Simulation summary

[hybrid DFT (HSE06)] Aurivillius-phase SrBi2Ta2O9 [Cmc21], Na on Bi's site (remark: this charge state isn't settled): distance from the Na atom to its nearest neighbour, O (charge +3) = 2.25 Å, displacement of the Na atom from the lattice site (charge +3) = 1.09 Å, distance from the Na atom to its nearest neighbour, O (charge +1) = 2.29 Å, displacement of the Na atom from the lattice site (charge +1) = 0.77 Å, distance from the Na atom to its nearest neighbour, O (charge -2) = 2.33 Å, displacement of the Na atom from the lattice site (charge -2) = 0.04 Å